compound & symmetry & system & method & remark & result \\
\hline
monoclinic Ti$_{4}$SnS$_{10}$ & #12 & +1.2% (001) biaxial strain & r²SCAN+D3(BJ) & - & energy difference ΔE with respect to the unstrained lattice 1.476 meV atom⁻¹; mean in-plane stress (negative in compression) 1.172 GPa \\
tetragonal Hf$_{2}$Ti$_{3}$CN$_{4}$ & #107 & -3% (110) biaxial strain & CHGNet 0.3.0 (machine-learned potential) & - & energy difference ΔE with respect to the unstrained lattice 22.86 meV atom⁻¹; mean in-plane stress (negative in compression) -12.61 GPa \\
In3Al2Sb2As3 & Imm2 & +3% biaxial strain in the (010) plane, other dimensions held & PET-OMat-S (machine-learned potential) & - & energy difference ΔE with respect to the unstrained lattice 17.72 meV atom⁻¹; mean in-plane stress (negative in compression) 3.008 GPa \\
orthorhombic PtCu$_{3}$ & #25 & -3% axial strain in the [010] direction & PET-OMat-S (machine-learned potential) & - & energy difference ΔE with respect to the unstrained lattice 7.562 meV atom⁻¹; uniaxial stress (+ tensile, − compressive) -6.194 GPa \\
rhombohedral ZrTiSe$_{2}$H$_{2}$Br$_{2}$ & #160 & -0.75% (0001) biaxial strain & r²SCAN+D3(BJ) & - & energy difference ΔE with respect to the unstrained lattice 1.351 meV atom⁻¹; mean in-plane stress (negative in compression) -1.558 GPa \\
wurtzite-derived Zn$_{2}$PN$_{3}$ & - & +1.2% axial strain in the [100] direction & PET-OMAD-S (machine-learned potential) & - & energy difference ΔE with respect to the unstrained lattice 1.207 meV atom⁻¹; uniaxial stress (+ tensile, − compressive) 3.040 GPa \\
cubic Rh$_{7}$Ag & #225 & +2.4% (001) biaxial strain, out-of-plane dimension fixed & GFN1-xTB (tight binding) & - & energy difference ΔE with respect to the unstrained lattice 20.70 meV atom⁻¹; mean in-plane stress (negative in compression) 8.121 GPa \\
A-La$_{2}$O$_{3}$ & - & -2% axial strain in the [11$\bar{2}$0] direction & PET-OMat-S (machine-learned potential) & - & energy difference ΔE with respect to the unstrained lattice 1.503 meV atom⁻¹; uniaxial stress (+ tensile, − compressive) -1.451 GPa \\
hexagonal Ba$_{3}$As$_{2}$Sb & #189 & -1.2% (10$\bar{1}$0) biaxial strain & GGA-PBEsol & - & energy difference ΔE with respect to the unstrained lattice 1.743 meV atom⁻¹; mean in-plane stress (negative in compression) -0.596 GPa \\
RbSeO2F & P21/m & -0.8% biaxial strain in the (001) plane & MACE-MPA-0 (machine-learned potential) & - & energy difference ΔE with respect to the unstrained lattice 0.358 meV atom⁻¹; mean in-plane stress (negative in compression) -0.320 GPa \\
hexagonal GeSb$_{4}$Te$_{7}$ & #164 & strained +6.75% in shear between [11$\bar{2}$0] and [1$\bar{1}$00] & r²SCAN+rVV10 & - & energy difference ΔE with respect to the unstrained lattice 14.09 meV atom⁻¹; tangential stress 2.083 GPa \\
YSc4Ir5 & P4/mmm & +1.6% biaxial strain in the (001) plane & r2SCAN meta-GGA & doubtful: the k-mesh, or the interpolation on it, may be too coarse & energy difference ΔE with respect to the unstrained lattice 8.194 meV atom⁻¹; mean in-plane stress (negative in compression) 4.555 GPa \\
monoclinic InTaO$_{4}$ & - & -3% [100] uniaxial strain, lateral dimensions fixed & PET-OMat-S (machine-learned potential) & - & energy difference ΔE with respect to the unstrained lattice 8.427 meV atom⁻¹; uniaxial stress (+ tensile, − compressive) -7.313 GPa \\
rhombohedral AgZnIn$_{2}$ & #166 & +2.4% (0001) biaxial strain & PET-OMAD-S (machine-learned potential) & - & energy difference ΔE with respect to the unstrained lattice 4.940 meV atom⁻¹; mean in-plane stress (negative in compression) 1.562 GPa \\
cubic Xe & #229 & strained +2.4% in shear between [001] and [110] & CHGNet 0.3.0+D3(BJ) (machine-learned potential) & - & energy difference ΔE with respect to the unstrained lattice 0.153 meV atom⁻¹; tangential stress 0.024 GPa \\
cubic Cu$_{7}$Cd & #225 & +0.75% axial strain in the [001] direction & PET-OMat-S (machine-learned potential) & - & energy difference ΔE with respect to the unstrained lattice 0.141 meV atom⁻¹; uniaxial stress (+ tensile, − compressive) 0.457 GPa \\